{"compound": "ZrTi3Ni4Ge4", "space_group": "P-43m", "method": "RPA@r²SCAN", "excess enthalpy over a mechanical mixture of F-43m TiNiGe and F-43m ZrNiGe [meV per atom]": 16.43}